{"formula": "MgLuY", "sg": "I4mm, No. 107", "xc": "r2SCAN", "Drude plasma energy (mean over directions) [eV]": 2.781, "Drude plasma energy (in the basal plane) [eV]": 2.701, "Drude plasma energy (along c) [eV]": 2.933, "resistivity times mean free path, ρλ (mean over directions) [10⁻¹⁶ Ω m²]": 19.45, "resistivity times mean free path, ρλ (in the basal plane) [10⁻¹⁶ Ω m²]": 21.08, "resistivity times mean free path, ρλ (along c) [10⁻¹⁶ Ω m²]": 16.84}
{"formula": "Pt2AgCu", "sg": "P4mm, No. 99", "xc": "r2SCAN", "Drude plasma energy (mean over directions) [eV]": 6.311, "Drude plasma energy (in the basal plane) [eV]": 6.966, "Drude plasma energy (along c) [eV]": 4.733, "resistivity times mean free path, ρλ (mean over directions) [10⁻¹⁶ Ω m²]": 8.649, "resistivity times mean free path, ρλ (in the basal plane) [10⁻¹⁶ Ω m²]": 7.111, "resistivity times mean free path, ρλ (along c) [10⁻¹⁶ Ω m²]": 15.25}
{"formula": "ZnSc2InN", "sg": "P4/mmm, No. 123", "xc": "PBEsol", "remark": "doubtful", "Drude plasma energy (mean over directions) [eV]": 3.495, "Drude plasma energy (along c) [eV]": 3.343, "resistivity times mean free path, ρλ (along c) [10⁻¹⁶ Ω m²]": 27.08}
{"formula": "Pd2InGa", "sg": "P4/mmm, No. 123", "xc": "N12", "Drude plasma energy (mean over directions) [eV]": 7.111, "Drude plasma energy (in the basal plane) [eV]": 7.317, "resistivity times mean free path, ρλ (mean over directions) [10⁻¹⁶ Ω m²]": 8.998, "resistivity times mean free path, ρλ (in the basal plane) [10⁻¹⁶ Ω m²]": 8.376, "resistivity times mean free path, ρλ (along c) [10⁻¹⁶ Ω m²]": 10.57}
{"formula": "CdY3C", "sg": "Pm-3m, No. 221", "xc": "r2SCAN", "Drude plasma energy (mean over directions) [eV]": 2.203, "resistivity times mean free path, ρλ (mean over directions) [10⁻¹⁶ Ω m²]": 16.36}
{"formula": "Al3Si", "sg": "Pm-3m, No. 221", "xc": "PBEsol", "Drude plasma energy (mean over directions) [eV]": 11.93, "resistivity times mean free path, ρλ (mean over directions) [10⁻¹⁶ Ω m²]": 5.064}
{"formula": "TaPtCuZn", "sg": "F-43m, No. 216", "xc": "r2SCAN", "remark": "doubtful: two programs disagree under PBEsol", "Drude plasma energy (mean over directions) [eV]": 1.986}
{"formula": "SrZn2Ge2", "sg": "C2/m", "xc": "PBEsol", "remark": "doubtful", "Drude plasma energy (mean over directions) [eV]": 2.135}
{"formula": "AgAuO2", "sg": "Pmmm", "xc": "PBEsol", "remark": "doubtful", "Drude plasma energy (mean over directions) [eV]": 2.528}
{"formula": "Cu3Ga2Al", "sg": "P4/mmm", "xc": "PBEsol", "Drude plasma energy (mean over directions) [eV]": 8.187, "Drude plasma energy (in the basal plane) [eV]": 9.199, "Drude plasma energy (along c) [eV]": 5.644, "resistivity times mean free path, ρλ (mean over directions) [10⁻¹⁶ Ω m²]": 8.905, "resistivity times mean free path, ρλ (in the basal plane) [10⁻¹⁶ Ω m²]": 7.211, "resistivity times mean free path, ρλ (along c) [10⁻¹⁶ Ω m²]": 16.80}
{"formula": "NbVN2", "sg": "Imm2, No. 44", "case": "under uniaxial strain of -1.2% in the [001] direction", "xc": "PBEsol", "remark": "doubtful", "Drude plasma energy (mean over directions) [eV]": 1.710}
{"formula": "ZnLaSn", "sg": "I4/mmm, No. 139", "xc": "r2SCAN", "Drude plasma energy (mean over directions) [eV]": 2.868, "Drude plasma energy (in the basal plane) [eV]": 3.079, "Drude plasma energy (along c) [eV]": 2.391, "resistivity times mean free path, ρλ (mean over directions) [10⁻¹⁶ Ω m²]": 26.31, "resistivity times mean free path, ρλ (in the basal plane) [10⁻¹⁶ Ω m²]": 24.65, "resistivity times mean free path, ρλ (along c) [10⁻¹⁶ Ω m²]": 30.41}
{"formula": "RhAuCu4", "sg": "F-43m, No. 216", "xc": "PBEsol", "Drude plasma energy (mean over directions) [eV]": 5.513, "resistivity times mean free path, ρλ (mean over directions) [10⁻¹⁶ Ω m²]": 9.945, "Poisson's ratio (Hill average)": 0.343, "longitudinal speed of sound in a polycrystal [km/s]": 4.738, "transverse speed of sound in a polycrystal [km/s]": 2.316, "elastic Debye temperature [K]": 333.0}
{"formula": "Ge3C", "sg": "R3m, No. 160", "case": "-2.25% uniaxial deformation along [11-20], cell otherwise fixed", "xc": "r2SCAN", "Drude plasma energy (mean over directions) [eV]": 2.034, "resistivity times mean free path, ρλ (mean over directions) [10⁻¹⁶ Ω m²]": 61.85, "energy relative to the unstrained cell [meV/atom]": 4.800, "uniaxial stress, positive in tension [GPa]": -4.004}
{"formula": "LaYIr4", "sg": "F-43m, No. 216", "xc": "r2SCAN", "Drude plasma energy (mean over directions) [eV]": 2.235, "resistivity times mean free path, ρλ (mean over directions) [10⁻¹⁶ Ω m²]": 32.97}
{"formula": "CdLaY", "sg": "Cmcm, No. 63", "xc": "r2SCAN", "remark": "doubtful", "Drude plasma energy (mean over directions) [eV]": 2.475, "resistivity times mean free path, ρλ (mean over directions) [10⁻¹⁶ Ω m²]": 27.69}
{"formula": "HfCu4Au", "sg": "F-43m", "xc": "PBEsol", "Drude plasma energy (mean over directions) [eV]": 4.405, "resistivity times mean free path, ρλ (mean over directions) [10⁻¹⁶ Ω m²]": 10.70, "Poisson's ratio (Hill average)": 0.307, "longitudinal speed of sound in a polycrystal [km/s]": 4.666, "transverse speed of sound in a polycrystal [km/s]": 2.462, "elastic Debye temperature [K]": 344.7}
{"formula": "Mg2Ir3Sb", "sg": "P-3m1", "xc": "r2SCAN", "Drude plasma energy (mean over directions) [eV]": 3.438, "Drude plasma energy (in the basal plane) [eV]": 3.345, "Drude plasma energy (along c) [eV]": 3.618, "resistivity times mean free path, ρλ (mean over directions) [10⁻¹⁶ Ω m²]": 26.86, "resistivity times mean free path, ρλ (in the basal plane) [10⁻¹⁶ Ω m²]": 26.86, "resistivity times mean free path, ρλ (along c) [10⁻¹⁶ Ω m²]": 26.84}
{"formula": "In2AlAs3", "sg": "P-3m1, No. 164", "xc": "r2SCAN", "Drude plasma energy (mean over directions) [eV]": 5.588, "Drude plasma energy (in the basal plane) [eV]": 5.509, "Drude plasma energy (along c) [eV]": 5.742, "resistivity times mean free path, ρλ (mean over directions) [10⁻¹⁶ Ω m²]": 12.18, "resistivity times mean free path, ρλ (in the basal plane) [10⁻¹⁶ Ω m²]": 12.66, "resistivity times mean free path, ρλ (along c) [10⁻¹⁶ Ω m²]": 11.32}
{"formula": "NbGa3", "sg": "I4/mmm", "case": "+1.6% uniaxial strain along [001], other dimensions held", "xc": "r2SCAN", "remark": "doubtful", "Drude plasma energy (mean over directions) [eV]": 2.159, "Drude plasma energy (along c) [eV]": 2.343}
{"formula": "CaZnAg4", "sg": "F-43m, No. 216", "xc": "PBEsol", "Drude plasma energy (mean over directions) [eV]": 5.562, "resistivity times mean free path, ρλ (mean over directions) [10⁻¹⁶ Ω m²]": 11.42, "Poisson's ratio (Hill average)": 0.393, "longitudinal speed of sound in a polycrystal [km/s]": 3.666, "transverse speed of sound in a polycrystal [km/s]": 1.540, "elastic Debye temperature [K]": 193.5}
{"formula": "MgScRh", "sg": "I4mm", "xc": "r2SCAN", "remark": "doubtful: two programs disagree under PBEsol", "Drude plasma energy (mean over directions) [eV]": 1.650, "Drude plasma energy (in the basal plane) [eV]": 1.446, "resistivity times mean free path, ρλ (in the basal plane) [10⁻¹⁶ Ω m²]": 87.29}
{"formula": "LaRu2BGe2", "sg": "P4/mmm, No. 123", "xc": "r2SCAN", "Drude plasma energy (mean over directions) [eV]": 4.010, "Drude plasma energy (in the basal plane) [eV]": 3.562, "Drude plasma energy (along c) [eV]": 4.783, "resistivity times mean free path, ρλ (mean over directions) [10⁻¹⁶ Ω m²]": 16.36, "resistivity times mean free path, ρλ (in the basal plane) [10⁻¹⁶ Ω m²]": 19.63, "resistivity times mean free path, ρλ (along c) [10⁻¹⁶ Ω m²]": 12.27}
{"formula": "MgHf3N", "sg": "Pm-3m, No. 221", "xc": "N12", "Drude plasma energy (mean over directions) [eV]": 4.058, "resistivity times mean free path, ρλ (mean over directions) [10⁻¹⁶ Ω m²]": 14.18, "Poisson's ratio (Hill average)": 0.264, "longitudinal speed of sound in a polycrystal [km/s]": 4.855, "transverse speed of sound in a polycrystal [km/s]": 2.749, "elastic Debye temperature [K]": 353.2}
{"formula": "SrIn2", "sg": "Imma, No. 74", "xc": "r2SCAN", "remark": "doubtful", "Drude plasma energy (mean over directions) [eV]": 3.013}
{"formula": "Lu4O", "sg": "Pm-3m, No. 221", "xc": "PBEsol", "Drude plasma energy (mean over directions) [eV]": 3.958, "resistivity times mean free path, ρλ (mean over directions) [10⁻¹⁶ Ω m²]": 10.64}
{"formula": "BaSrZn2SiGe", "sg": "P3m1, No. 156", "xc": "r2SCAN", "remark": "doubtful", "Drude plasma energy (mean over directions) [eV]": 1.894, "resistivity times mean free path, ρλ (along c) [10⁻¹⁶ Ω m²]": 171.6}
{"formula": "Hf4NiGa", "sg": "I422, No. 97", "xc": "r2SCAN", "Drude plasma energy (mean over directions) [eV]": 3.018, "Drude plasma energy (in the basal plane) [eV]": 2.346, "Drude plasma energy (along c) [eV]": 4.040, "resistivity times mean free path, ρλ (mean over directions) [10⁻¹⁶ Ω m²]": 16.00, "resistivity times mean free path, ρλ (in the basal plane) [10⁻¹⁶ Ω m²]": 22.24, "resistivity times mean free path, ρλ (along c) [10⁻¹⁶ Ω m²]": 10.25}
{"formula": "HfTiSi", "sg": "I4/mmm", "xc": "r2SCAN", "remark": "doubtful", "Drude plasma energy (mean over directions) [eV]": 4.093, "Drude plasma energy (along c) [eV]": 3.890}
{"formula": "V2MoIr", "sg": "Fm-3m, No. 225", "xc": "PBEsol", "Drude plasma energy (mean over directions) [eV]": 4.680, "resistivity times mean free path, ρλ (mean over directions) [10⁻¹⁶ Ω m²]": 7.964, "Poisson's ratio (Hill average)": 0.308, "longitudinal speed of sound in a polycrystal [km/s]": 6.073, "transverse speed of sound in a polycrystal [km/s]": 3.198, "elastic Debye temperature [K]": 445.4}
{"formula": "Cu2In", "sg": "Fd-3m", "xc": "PBEsol", "Drude plasma energy (mean over directions) [eV]": 6.406, "resistivity times mean free path, ρλ (mean over directions) [10⁻¹⁶ Ω m²]": 12.24}
{"formula": "ZnSn2", "sg": "Fm-3m, No. 225", "xc": "r2SCAN", "Drude plasma energy (mean over directions) [eV]": 7.343, "resistivity times mean free path, ρλ (mean over directions) [10⁻¹⁶ Ω m²]": 11.15}